Computed values

uncovered (111) face of copper, surface Cu atom (bonded to H and 9 Cu, and to Si of the adsorbate; 0.1 Å above the adsorbate-free surface's top heavy atom) beside reacted SiH3(OH) (split into H3OSi (on Cu) and H (on Cu)), coverage 1.14 × 10¹⁴ cm⁻² / r2SCAN on r2SCAN+rVV10 geometries (remark: other products may be lower) / Bader charge of Cu (ground state) 0.06 e / Bader charge of Cu (with the core hole, counting its charge) 0.57 e